First-principles data

Compound & Space group & Case & Functional & Remark & Result \\
\hline
K$_4$HgP$_2$(11-20) & R-3m, rhombohedral & film 5.6 angstroms in thickness & WC & - & calculated VBM–CBM gap 1.07 eV \\
W$_3$CrCN$_3$ & P3m1, trigonal & neutral nitrogen self-interstitial, calculated in a cell of 32 atoms & DFT-HSE06 & - & N(E) within ~0.4 eV of E$_F$ 0.325 states/eV per atom \\
Cu$_2$ZnAlSe$_4$ & I-42m, tetragonal & lead at the aluminum position, sublattice concentration 1/4 & DFT-HSE06 & - & substitutional energy 1.61 eV \\
La$_3$P$_2$(11-20) & R-3m, rhombohedral & film 4.1 angstroms in thickness & DFT-r2SCAN & - & surface energy γ 0.93 J m-2 \\
NbRh$_2$Zn(100) & I4/mmm, tetragonal & film 6.1 angstroms in thickness & HISS & doubtful: it includes the strain energy of another functional's geometry & surface energy γ 2.67 J m-2 \\
Ba2Sc2Sb2P & I4/mmm & - & r2SCAN+SOC & doubtful: it includes the strain energy of another functional's geometry & enthalpy of formation -1.32 eV atom⁻¹ \\
Ga$_3$AlP$_4$ & I-42m, tetragonal & indium at the gallium position (site 2 of 2), sublattice concentration 1/15 & DFT-HSE06 & - & calculated largest eigenvalue gap in the neighborhood of the Fermi level 2.299 eV; calculated E$_{LUMO}$ − E$_{HOMO}$ 2.299 eV \\
La$_4$RuSn & C2/c, monoclinic & strontium at the lanthanum position (next to 8 La, 2 Ru and 2 Sn), sublattice concentration 1/16 & DFT-HSE06 & doubtful: the cells may differ in a second way, such as a distortion that only some of them made, so their differences needn't come from the stated change & N(E) within ~0.4 eV of E$_F$ 0.714 states/eV per atom \\
TaNb$_2$W$_3$ & P4/mmm, tetragonal & - & vdW-DF-cx & doubtful: it includes the strain energy of another functional's geometry & enthalpy of formation -0.05 eV atom⁻¹ \\
Zr$_3$Nb$_2$N$_5$ & C2/m, monoclinic & - & WC & - & N(E) within ~0.2 eV of E$_F$ 0.321 states/eV per atom \\
Ti2GaC MAX phase & P63/mmc & V substituting for Ga, 1 in 8 & SevenNet-l3i5 (machine-learned potential) & - & substitutional energy 2.12 eV \\
Zn8S3Se2Te3 & Pm & neutral Te vacancy (site 3 of 3), 32-atom cell, from the pure elements & DFT (LDA) & doubtful: it includes the strain energy of another functional's geometry & ΔE$_f$ 3.05 eV \\